Calculated properties

HSE06 gives C at the Si site near the interface of nitrided SiO₂ over 4H-SiC(112̄0) (2.3 Å into the 4H-SiC from interface 1, at a site bonded to 3 C + 1 N, Fermi level at the VBM of 4H-SiC, against graphite and Si) (remark: one site in one model; not checked against measurements) a ΔH_f (q = +1) of 4.65 eV, a ΔH_f (q = 0) of 4.36 eV, a ΔH_f (q = -1) of 7.80 eV and a ΔH_f (q = -2) of 11.16 eV.
harmonic transition-state theory on RPBE//rev-vdW-DF2 predicts that the elementary step HCOOH(ad) → COOH(ad) + H(ad) on acac-modified Mo(321) (ligand density 1.8 nm⁻²) (1.67 nm² cell, acac: acetylacetonate) (remark: the layer has a lower arrangement that the search missed; any barrier to entering the layer is left out) has a log10(s_r) at 300 °C, with s_r the reactive sticking coefficient without blocking by the layer of -0.1.
ωB97M-V/SMD//B3LYP-D4 with no outer waters gives aqueous [In(C3H7NO2)(OH)(H2O)4]²⁺ (octahedral, singlet, ligand bound by 1 carboxyl O, protonated at amine N; ligand, in any protonation state: L-alaninate) a highest occupied molecular orbital (HOMO) energy of -10.900 eV, an E(LUMO) (may correspond to a diffuse state) of 0.078 eV, an implicit solvation energy of -882.9 kJ/mol and a molecular dipole moment referenced to the center of mass of 18.28 D.
r2SCAN predicts that an O atom (bonded to 4 In; 3.27 Å from the defect) at interstitial H (charge -1; as a hydroxyl; nearest metals In at 2.6 Å, In at 2.7 Å, In at 2.7 Å, In at 2.9 Å and In at 2.9 Å) in In₂O₃ in the amorphous phase (remark: not checked against measurements; a learned potential made the glass; metals trap two of the electrons, and in HSE06 such forms are almost never as stable as charge +1; includes a lasting rearrangement of the glass; without the cell's charged background, about 0.2 eV higher per unit of positive charge; with the core hole its sign may differ) has a ΔE_B(O 1s, initial state) with respect to the pristine-film O average of -0.01 eV and a ΔE_B(O 1s, initial state) with respect to the same site in the defect-free cell of 0.07 eV.
RPBE at r²SCAN's lattice gives N on O's site next to Zr on La's site in hexagonal La2O3 (P-3m1) (charge +3, at a 4-fold site of O, C1 symmetry, local vibrational mode: the only one found about its light atoms, mainly a stretch of O-N) (remark: its lab check passed, but had no case like this) a wave number within the harmonic approximation of 1024 cm⁻¹.
r²SCAN+rVV10//rev-vdW-DF2 gives RuCp2 adsorbed on Ru(10-15) precovered with 8.9 O per nm² (lateral cell area: 1.69 nm²) (remark: the same calculation in rev-vdW-DF2 missed its lab check on clean surfaces; the layer rearranges into a higher form than its reference, and a lower one may exist; an adsorbate's ring lies on the surface, and has nearly left its metal; an adsorbed state may be short-lived; the layer has a lower arrangement that the search missed; the search may have missed a lower arrangement of the layer) a change in adsorption energy relative to the clean surface (positive = weaker binding) of 0.88 eV.
r²SCAN+rVV10//rev-vdW-DF2 gives bond scission in IrCl(CO)₃* to give IrCl(CO)₂* and CO* on Ir(111) with a pre-existing C₂H₅ adlayer of density 3.9 nm⁻² (lateral cell area: 1.03 nm²) (remark: the same calculation in rev-vdW-DF2 missed its lab check on clean surfaces' barriers; the layer rearranges into a higher form than its reference, and a lower one may exist; an adsorbed state may be short-lived; it may split as it lands) an E_TS − E_IS, with the adsorbed reactant as initial state of 0.24 eV.
r²SCAN+rVV10 gives the band of the Si-Cl stretch of Cl bonded to Si (mixed with the antisymmetric Si-C stretch of C bonded to four Si; 2 modes per cell) at the reacting site after the step SiH2Cl2(g) → SiH2Cl* + Cl* (at the two atoms of one dimer (bare Si and bare C)) on Si(001)-2×1 with all other surface sites capped by H (A_cell = 2.4 nm²) (remark: the product may have lower forms) a ⟨d⟩ of the stretching bonds of 2.061 Å and a longitudinal Cartesian force constant between the bonded atoms of 14.2 eV/Å².
r²SCAN+rVV10 on rescaled r²SCAN geometries gives B migration by the interstitial mechanism in TiSi2 (Cmcm) (on the way B takes a site of Si and pushes that atom out) (remark: not checked against measurements; one hop wasn't confirmed by a DFT saddle, so a barrier may be higher; reaching this path from the most stable site may cost more) a classical energy barrier to three-dimensional migration (no ZPE) of 1.71 eV and a 3D diffusion barrier with r2SCAN zero-point correction of 1.65 eV.
PBEsol gives an isolated Fe atom adsorbed on the basal plane of single-layer 1T-SnS₂ (remark: the same calculation in r2SCAN+rVV10 missed its lab check on barriers) an adatom migration barrier for hopping in the most favorable direction of 1.043 eV.
r²SCAN+rVV10 gives a surface Ti atom (bonded to 5 O, and to N of the adsorbate; 0.7 Å below the adsorbate-free surface's top heavy atom) beside intact adsorbed NH3 on bare anatase-phase TiO₂ (101) substrate (surface coverage 0.86 nm⁻²) a shortest Ti–O bond of 1.83 Å, a largest bonded Ti–O distance of 2.04 Å and a length of the Ti-N bond to the adsorbed species of 2.26 Å.
HSE06 on r²SCAN geometries gives an O atom (neighbours Ga at 1.92 Å (which has 4 O), Zn at 1.96 Å (4 O), Zn at 2.03 Å (3 O), Zn at 2.15 Å (5 O); 2.89 Å from the defect) at an O vacancy (charge 0; the missing O was bonded to 1 Ga and 2 Zn; nearest metals Ga at 1.5 Å, Zn at 1.7 Å, Zn at 2.2 Å, Zn at 3.1 Å and Zn at 3.2 Å) in a-InGaZnO (In:Ga:Zn = 1:1:4) (remark: such values missed their lab check; a learned potential made the glass) an electric quadrupole coupling constant C_Q of the O-17 nucleus of 2.77 MHz and an EFG tensor asymmetry of 0.49.
HSE06 on r²SCAN geometries gives the Ga recoil in InGaAs₂ (CuAu-ordered zinc-blende lattice, recoiling atom coordinated by 4 As, 144-atom supercell at 0 K, launched along [0.32 -1 -0.62] (23° from the nearest bonded neighbour), 1.0 Å impact parameter on the As atom 2.3 Å ahead, one trajectory, recoil energy 24.8 eV) (remark: not checked against measurements) a trajectory maximum of E_pot − E_pot(perfect crystal) of 20.57 eV.
DD-PBE0 on HSE06 geometries gives an yttrium-on-germanium substitution (Y(Ge)) in rutile GeO₂ (charge +1, spin 1, about C2v symmetry, nucleus: Y with 8 O at 2.04 to 2.85 Å, part of the defect, 2.32 Å from the atom with the most spin) a net unpaired spin inside the atomic Voronoi polyhedron of -0.009 electrons.
DD-RSH-CAM predicts that a platinum-on-tantalum substitution (Pt(Ta)) in B-Ta₂O₅ (C2/c, No. 15) (remark: spin-orbit coupling matters here, and is left out; less sure for a partly filled d or f shell; an unsure finite-size correction; a charge may not be stable) has an ε(−4/−5) − E_v of 5.25 eV and an E_c − ε(−4/−5) of 0.39 eV.
rev-vdW-DF2//r²SCAN+rVV10 predicts that the reaction 1/2 S2(g) → S(surface) on S-covered CoSi₂(111), Si-Co-Si trilayer terminated (12.8 S per nm², starting from the bare surface) (A = 1.10 nm² per surface cell) (remark: not checked against measurements; a rebuilt layer, which a real surface needn't reach) has a mean reaction energy between zero coverage and this coverage of -1.66 eV and an avg. reaction energy, initial coverage 8.2 nm⁻², final coverage as stated of -1.09 eV.
r²SCAN+rVV10 predicts that an adsorbed Au monomer on compressively strained Cu(110) (1.5%, biaxial) (remark: this method missed its lab check on metal adatoms) has a ΔE_ads from the free atom (negative = exothermic) of -3.981 eV.
HISS predicts that an O vacancy with added S near the interface of amorphous HfO2 on amorphous SiO2 (0.3 Å into the amorphous HfO2 from interface 1) (remark: one site in one model; the passivant doesn't stay bonded at the defect; includes a wider rearrangement of the stack; an unsure charge correction; the same calculation in HSE06 missed its lab check) has a defect level (+6/0) above E_V of a-HfO₂ of 2.10 eV.
G0W0@ωB97X-D3(BJ)//ωB97X-D3(BJ) predicts that gaseous Mo(cod)(CO)2 (name: dicarbonyl(1,5-cyclooctadiene)molybdenum) (remark: not checked against measurements) has a binding energy of the occupied level numbered 25 from the HOMO, degenerate sets counted once of 26.0 eV and a binding energy of the occupied level numbered 26 from the HOMO, degenerate sets counted once of 33.0 eV.
PBEsol predicts that wurtzite ZnO with Na on 16.7% of the cation sites and B on 16.7% of the cation sites (stress-free, one quasi-random Zn32Na8B8O48 cell, single domain) (remark: the same calculation in r2SCAN+rVV10 missed its lab check) has a d33 of 13.3 pm/V, a d31 of -5.6 pm/V, a d15 of -11.6 pm/V and an effective d33,f of a film clamped by its substrate, along c of 8.19 pm/V.
PBEsol predicts that zb-ZnO:Li,B with Li on 8.33% and B on 8.33% of cation sites (zero pressure, one Zn₄₀Li₄B₄O₄₈ SQS) (remark: not checked against measurements) has a unit-cell parameter a of 4.460 Å.
r2SCAN gives a Ga atom (bonded to 4 O; 3.62 Å from the defect) at interstitial H (charge +1; as a hydroxyl; nearest metals Ga at 2.4 Å, Zn at 2.5 Å, Zn at 2.5 Å, Zn at 2.7 Å and Zn at 2.7 Å) in amorphous gallium zinc oxide with an atomic Ga:Zn ratio of 1:2 (remark: such values missed their lab check; a learned potential made the glass; includes a lasting rearrangement of the glass) a gallium-71 quadrupolar coupling C_Q of -21.0 MHz and an EFG tensor asymmetry of 0.43.
ωB97X-D3(BJ) gives the gas-phase ligand exchange WH2Cp2 + SiH3N(CH3)2 → WH(N(CH3)2)Cp2 + SiH4 a ΔS‡ (298 K, 1 bar, singlet path, vs. separated reactants) of -204.0 J/(mol K) and a zero-point energy correction to the activation enthalpy from separated reactants (singlet pathway) of 1.3 kJ/mol.
HSE06 on r²SCAN geometries predicts that an O atom (bonded to 3 Ga; 3.74 Å from the defect) at an O vacancy with one H 2.8 Å away (charge -1; as H on metal; the missing O was bonded to 3 Ga; the metals nearest to the vacant site are Ga at 1.5 Å, Ga at 1.7 Å, Ga at 2.2 Å, Ga at 3.2 Å and Ga at 3.3 Å) in amorphous indium gallium oxide with an atomic In:Ga ratio of 1:5 (remark: such values missed their lab check; a learned potential made the glass; metals trap two of the electrons, and in HSE06 such forms are almost never as stable as charge +1; the sign means little, as η is near 1) has an electric quadrupole coupling constant C_Q of the O-17 nucleus of -1.95 MHz.